When a neutral As self-interstitial (As_i) in Pd5CoAs (#123) (28-atom cell, from the pure elements) is calculated with SevenNet-0 (machine-learned potential), the defect formation enthalpy ΔHf is -0.25 eV.
We ran TM on a neutral Si-on-Sn antisite defect (Si_Sn) in SnPdBaSi2 (#107) (25-atom cell, from the pure elements) (remark: doubtful: it includes the strain energy of another functional's geometry) and found that its defect formation enthalpy ΔHf is 0.14 eV.
When a neutral Hf self-interstitial (Hf_i) in Sn2ZrHfS8 (#12) (24-atom cell, from the pure elements) is calculated with HSE06 (remark: doubtful: it includes the strain energy of another functional's geometry), the defect formation enthalpy ΔHf is -3.45 eV.
When a neutral Cl self-interstitial (Cl_i) in VCaRbCl6 (#149) (27-atom cell, from the pure elements) is calculated with SevenNet-0 (machine-learned potential), the defect formation enthalpy ΔHf is -0.61 eV.